Simulation summary

According to r2SCAN, a W vacancy in a stack of monoclinic HfO2(010) between W(110) electrodes (in the electrode's outer plane at interface 1, at a site bonded to 2 O + 8 W, 9.4×10¹³ per cm²) (remark: one site in one model) has a shortest distance across the vacancy, O-W of 1.99 Å.